DFT-HSE06 predicts that an O vacancy holding one H (charge 0; as H on metal; the missing O was bonded to 1 In, 2 Ga and 1 Zn; nearest metals Ga at 1.9 Å, Zn at 2.1 Å, Ga at 2.5 Å, In at 2.7 Å and Ga at 3.3 Å) in amorphous In-Ga-Zn-O (In:Ga:Zn = 2:3:1) (remark: not checked against measurements; a learned potential made the glass; it may ionize in a larger cell) has a relative energy E_rel (zero at the mean of the two neighboring charge states, positive for a never-stable form) of 0.63 eV.
DFT-HSE06 predicts that an O vacancy holding one H (charge 0; as H on metal; the missing O was bonded to 2 Ga and 1 Zn; nearest metals Ga at 1.7 Å, Ga at 2.0 Å, Zn at 2.1 Å, Zn at 2.5 Å and Zn at 3.4 Å) in Ga-Zn-O in the amorphous phase (Ga:Zn at. ratio 1:2) (remark: not checked against measurements; a learned potential made the glass) has a relative energy E_rel (zero at the mean of the two neighboring charge states, positive for a never-stable form) of 1.13 eV.
DFT-HSE06 gives an O vacancy holding one H (charge 0; as H on metal; the missing O was bonded to 2 Ga and 1 Zn; nearest metals Ga at 1.8 Å, Zn at 2.0 Å, Ga at 2.2 Å, Ga at 2.6 Å and Ga at 2.8 Å) in amorphous Ga-Zn oxide (Ga:Zn = 5:1) (remark: not checked against measurements; a learned potential made the glass; it may ionize in a larger cell) a relative energy E_rel (zero at the mean of the two neighboring charge states, positive for a never-stable form) of 0.82 eV.